Relaxed structures from a DFT study of C on Si's site next to N on C's site in SiC (P63mc); 4H polytype

They can include metastable forms, forms that only their symmetry keeps from distorting, and reference structures, such as a clean host or a free molecule. Many lattices were held, and may come from another functional. Learned potentials proposed many of the starting structures, and made any amorphous part.

A supercell with the defect (48 C, 1 N and 47 Si atoms, net moment 1 μB), relaxed in r2SCAN:
96
Lattice="9.2337 5.3311 0 -9.2337 5.3311 0 0 5.3311 10.0772" pbc="T T T"
Si 4.601 2.669 0.02
Si -6.125 5.316 0.001
Si -3.064 5.324 -0.001
Si 3.075 5.314 0.021
Si 4.662 7.936 0.016
Si -1.57 8.066 0.013
C 5.728 5.083 0.185
C 6.078 5.286 1.707
C -1.543 2.639 1.849
C -0.023 10.674 1.849
C 1.53 2.659 1.892
C -6.159 5.32 1.894
C -3.082 5.322 1.889
C -0.012 5.33 1.89
C 3.052 5.323 1.904
C -4.636 7.975 1.904
C -1.549 7.992 1.89
C 1.529 7.996 1.889
C 4.61 7.992 1.894
Si -1.576 9.78 2.449
Si -0.01 1.773 2.513
Si -4.617 4.436 2.528
Si -1.547 4.426 2.507
Si 1.523 4.437 2.526
Si 4.588 4.421 2.514
Si -6.168 7.094 2.53
Si -3.087 7.098 2.523
Si -0.008 7.107 2.519
Si 3.069 7.103 2.524
Si 6.142 7.069 2.453
Si 1.524 9.774 2.507
C -1.541 4.433 4.408
C 1.537 4.44 4.418
C -6.161 7.101 4.425
C -3.077 7.102 4.419
C -0.002 7.108 4.411
C 3.079 7.108 4.42
C 6.153 7.084 4.376
C -4.619 9.76 4.417
C -1.555 9.784 4.369
C 1.534 9.777 4.41
C 4.625 9.774 4.43
C -0.007 12.443 4.412
Si -0.002 5.33 5.036
Si 3.079 5.328 5.04
Si -7.699 7.997 5.042
Si -1.541 8.006 5.022
Si 1.536 7.999 5.036
Si 4.625 7.993 5.039
Si 7.68 7.992 5.036
Si -3.083 10.656 5.03
Si -0.011 10.668 5.024
Si -3.065 5.333 5.055
Si -4.619 7.982 5.052
Si 3.08 10.661 5.052
C 0.012 5.336 6.924
C -1.529 8.014 6.916
C 1.543 8.001 6.924
C 4.634 8.009 6.942
C -6.141 10.66 6.928
C -3.072 10.662 6.922
C 0.001 10.675 6.918
C 3.097 10.664 6.949
C -1.557 13.343 6.943
C 1.54 13.333 6.93
C -4.61 7.975 6.955
C 6.201 10.687 6.96
Si 1.557 6.223 7.555
Si -1.487 6.255 7.581
Si -6.146 8.879 7.563
Si -3.072 8.885 7.555
Si 0.009 8.904 7.553
Si 3.08 8.885 7.564
Si 6.151 8.939 7.612
Si 4.66 11.521 7.614
Si -4.605 11.557 7.559
Si -1.542 11.565 7.557
Si 1.547 11.558 7.558
Si -0.003 14.225 7.554
N -1.272 6.378 9.333
C -3.05 8.858 9.448
C 0.017 8.927 9.449
C -0.015 14.258 9.448
C 1.584 6.216 9.45
C -6.124 8.851 9.457
C 3.07 8.88 9.459
C -4.595 11.549 9.454
C -1.553 11.6 9.453
C 1.55 11.57 9.453
C 6.089 9.054 9.557
C 4.731 11.41 9.56
Si 0.015 5.38 10.033
Si -1.49 7.988 10.034
Si 1.544 8 10.075
Si 0.002 10.696 10.076
Si 1.539 13.343 10.075

A supercell with the defect (48 C, 1 N and 47 Si atoms, net moment 1 μB), relaxed in HSE06:
96
Lattice="9.2337 5.3311 0 -9.2337 5.3311 0 0 5.3311 10.0772" pbc="T T T"
Si 4.601 2.671 0.021
Si -6.124 5.315 0
Si 3.076 5.314 0.021
Si 4.663 7.934 0.015
Si -1.572 8.068 0.013
C 5.718 5.078 0.189
C 6.077 5.286 1.702
C -1.544 2.639 1.849
C -0.023 10.674 1.849
C 1.53 2.659 1.893
C -6.159 5.32 1.894
C -3.082 5.321 1.889
C -0.012 5.33 1.89
C 3.052 5.323 1.905
C -4.636 7.975 1.904
C -1.549 7.992 1.891
C 1.529 7.996 1.889
C 4.61 7.991 1.895
Si -1.578 9.781 2.448
Si -0.011 1.773 2.513
Si -4.617 4.435 2.529
Si -1.548 4.426 2.506
Si 1.523 4.437 2.526
Si 4.588 4.42 2.513
Si -6.168 7.093 2.53
Si -3.087 7.098 2.523
Si -0.008 7.107 2.519
Si 3.069 7.103 2.524
Si 6.142 7.068 2.452
Si 1.524 9.774 2.507
C -1.541 4.432 4.408
C 1.536 4.44 4.418
C -6.161 7.1 4.425
C -3.077 7.102 4.419
C -0.002 7.107 4.411
C 3.079 7.108 4.42
C 6.153 7.084 4.375
C -4.619 9.759 4.417
C -1.556 9.784 4.368
C 1.533 9.777 4.41
C 4.625 9.773 4.43
C -0.007 12.443 4.412
Si -0.002 5.33 5.036
Si 3.079 5.328 5.039
Si -7.699 7.996 5.042
Si -1.541 8.006 5.021
Si 1.536 7.999 5.036
Si 4.626 7.992 5.039
Si 7.679 7.992 5.036
Si -3.083 10.656 5.03
Si -0.011 10.667 5.023
Si -3.065 5.333 5.055
Si -4.618 7.981 5.053
Si 3.08 10.66 5.052
C 0.013 5.336 6.924
C -1.529 8.015 6.916
C 1.543 8.001 6.924
C 4.635 8.009 6.942
C -6.141 10.66 6.928
C -3.072 10.662 6.922
C 0.001 10.676 6.918
C -1.558 13.343 6.945
C 1.54 13.333 6.93
C -4.61 7.974 6.956
C 3.097 10.664 6.95
C 6.202 10.688 6.96
Si 1.557 6.223 7.555
Si -1.485 6.256 7.581
Si -6.146 8.879 7.563
Si -3.072 8.885 7.555
Si 0.009 8.904 7.553
Si 3.08 8.885 7.564
Si 6.15 8.94 7.614
Si 4.661 11.52 7.616
Si -4.604 11.557 7.559
Si -1.542 11.565 7.558
Si 1.547 11.558 7.558
Si -0.003 14.225 7.554
N -1.268 6.38 9.331
C 1.585 6.216 9.45
C -3.049 8.857 9.449
C 0.018 8.929 9.449
C -0.015 14.259 9.448
C -6.123 8.85 9.457
C 3.069 8.881 9.459
C -4.594 11.55 9.455
C -1.553 11.601 9.454
C 1.55 11.571 9.454
C 6.088 9.06 9.56
C 4.736 11.406 9.563
Si 0.016 5.383 10.032
Si -1.488 7.989 10.033
Si 1.544 8 10.074
Si -3.063 10.655 10.076
Si 0.002 10.698 10.075
Si 1.539 13.344 10.075

A supercell with the defect (48 C, 1 N and 47 Si atoms, net moment 1 μB), relaxed in PBEsol:
96
Lattice="9.2337 5.3311 0 -9.2337 5.3311 0 0 5.3311 10.0772" pbc="T T T"
Si 4.602 2.673 0.021
Si -6.123 5.314 0.001
Si -3.062 5.324 0
Si 3.079 5.314 0.022
Si 4.663 7.933 0.015
Si -1.573 8.068 0.012
C 5.722 5.078 0.187
C 6.08 5.288 1.687
C -0.023 10.673 1.85
C -1.544 2.64 1.85
C 1.531 2.659 1.893
C -6.159 5.32 1.894
C -3.082 5.322 1.889
C -0.012 5.33 1.89
C 3.053 5.324 1.905
C -4.634 7.976 1.904
C -1.549 7.992 1.891
C 1.529 7.996 1.889
C 4.61 7.991 1.895
Si -1.578 9.783 2.448
Si -0.011 1.773 2.514
Si -4.617 4.435 2.529
Si -1.548 4.425 2.506
Si 1.523 4.437 2.526
Si 4.589 4.422 2.511
Si -6.167 7.094 2.53
Si -3.086 7.098 2.523
Si -0.008 7.108 2.52
Si 3.069 7.104 2.524
Si 6.143 7.065 2.452
Si 1.524 9.774 2.507
C -1.541 4.432 4.407
C 1.537 4.44 4.418
C -6.161 7.1 4.424
C -3.078 7.102 4.419
C -0.002 7.107 4.412
C 3.079 7.109 4.42
C 6.152 7.082 4.373
C -4.617 9.759 4.415
C -1.556 9.785 4.366
C 1.534 9.778 4.41
C 4.625 9.773 4.43
C -0.007 12.444 4.412
Si -0.002 5.33 5.036
Si 3.08 5.328 5.039
Si -7.699 7.997 5.042
Si -1.542 8.007 5.021
Si 1.536 7.999 5.036
Si 4.626 7.992 5.039
Si 7.678 7.991 5.036
Si -3.083 10.655 5.031
Si -0.011 10.667 5.023
Si -3.065 5.333 5.055
Si -4.619 7.981 5.053
Si 3.081 10.66 5.053
C 0.011 5.335 6.924
C -1.53 8.014 6.916
C 1.542 8.001 6.924
C 4.636 8.009 6.943
C -6.141 10.66 6.928
C -3.072 10.662 6.922
C 0.001 10.675 6.917
C -1.56 13.343 6.944
C 1.539 13.333 6.93
C -4.611 7.974 6.956
C 3.098 10.665 6.95
C 6.201 10.687 6.958
Si 1.556 6.223 7.555
Si -1.49 6.254 7.58
Si -6.147 8.88 7.562
Si -3.073 8.885 7.555
Si 0.008 8.903 7.553
Si 3.079 8.884 7.563
Si 6.15 8.939 7.616
Si 4.66 11.52 7.618
Si -4.605 11.557 7.56
Si -1.542 11.564 7.558
Si 1.547 11.558 7.558
Si -0.004 14.224 7.554
N -1.286 6.371 9.34
C -3.051 8.858 9.449
C 0.017 8.928 9.449
C -0.015 14.257 9.449
C 1.585 6.215 9.45
C -6.122 8.849 9.457
C 3.071 8.881 9.458
C -4.593 11.551 9.455
C -1.553 11.603 9.454
C 1.553 11.571 9.453
C 6.092 9.075 9.562
C 4.75 11.401 9.566
Si 0.015 5.378 10.035
Si -1.491 7.99 10.036
Si 1.543 7.999 10.075
Si 0.003 10.698 10.076
Si 1.54 13.344 10.075

A supercell with the defect (48 C, 1 N and 47 Si atoms, net moment 1 μB), relaxed in RPBE:
96
Lattice="9.2337 5.3311 0 -9.2337 5.3311 0 0 5.3311 10.0772" pbc="T T T"
Si 4.603 2.673 0.02
Si -6.124 5.315 0.001
Si -3.063 5.324 -0.001
Si 3.078 5.315 0.021
Si 4.662 7.934 0.014
Si -1.572 8.067 0.012
C 5.722 5.079 0.187
C 6.082 5.289 1.695
C -1.544 2.64 1.851
C 1.531 2.659 1.892
C -6.159 5.32 1.894
C -3.082 5.322 1.889
C -0.012 5.33 1.89
C 3.053 5.324 1.905
C -4.634 7.976 1.904
C -1.549 7.992 1.891
C 1.529 7.996 1.889
C 4.61 7.992 1.895
C -0.022 10.673 1.85
Si -1.577 9.783 2.45
Si -0.011 1.773 2.514
Si -4.617 4.436 2.529
Si -1.548 4.425 2.507
Si 1.523 4.437 2.526
Si 4.59 4.422 2.512
Si -6.167 7.094 2.53
Si -3.086 7.098 2.523
Si -0.008 7.108 2.52
Si 3.069 7.104 2.524
Si 6.143 7.066 2.454
Si 1.524 9.774 2.508
C -1.541 4.432 4.407
C 1.537 4.44 4.418
C -6.161 7.101 4.424
C -3.078 7.102 4.418
C -0.002 7.108 4.411
C 3.079 7.109 4.42
C 6.153 7.083 4.374
C -4.618 9.76 4.415
C -1.555 9.785 4.367
C 1.534 9.778 4.41
C 4.625 9.773 4.43
C -0.007 12.443 4.412
Si -0.002 5.33 5.035
Si 3.08 5.328 5.039
Si -7.699 7.997 5.042
Si -1.541 8.006 5.021
Si 1.536 7.999 5.036
Si 4.626 7.992 5.039
Si 7.679 7.991 5.036
Si -3.083 10.656 5.031
Si -0.011 10.667 5.023
Si -3.066 5.333 5.055
Si -4.619 7.982 5.052
Si 3.08 10.66 5.053
C 0.011 5.335 6.924
C -1.53 8.014 6.916
C 1.543 8.001 6.924
C 4.636 8.009 6.942
C -6.141 10.66 6.928
C -3.072 10.662 6.922
C 0.001 10.675 6.918
C -1.559 13.343 6.944
C 1.539 13.333 6.93
C -4.611 7.974 6.956
C 3.098 10.665 6.95
C 6.201 10.687 6.958
Si 1.556 6.223 7.555
Si -1.489 6.254 7.579
Si -6.147 8.88 7.563
Si -3.073 8.885 7.555
Si 0.008 8.903 7.553
Si 3.08 8.885 7.563
Si 6.15 8.938 7.615
Si 4.66 11.521 7.617
Si -4.605 11.557 7.56
Si -1.542 11.564 7.558
Si 1.547 11.558 7.558
Si -0.004 14.224 7.554
N -1.291 6.367 9.342
C -3.051 8.859 9.449
C 0.017 8.928 9.449
C -0.015 14.257 9.449
C 1.584 6.215 9.45
C -6.122 8.849 9.457
C 3.07 8.881 9.458
C -4.593 11.551 9.454
C -1.553 11.602 9.454
C 1.552 11.571 9.453
C 6.094 9.067 9.558
C 4.744 11.407 9.562
Si 0.015 5.378 10.035
Si -1.491 7.99 10.036
Si 1.543 7.999 10.074
Si 0.002 10.698 10.076
Si 1.539 13.344 10.075
